wurtzite AlN (space group P63mc), S on N's site next to a vacancy of Al, charge 0, spin 1, about Cs symmetry, nucleus: N with 4 Al at 1.89 to 1.90 Å, 2.9 Å from the atom with the most spin, mean of 2 alike, the lower in isotropic coupling's size of 2 such by r2SCAN on HSE06 geometries -> ¹⁴N NQCC -0.05 MHz, net spin within the atom's Voronoi cell 0.034 electrons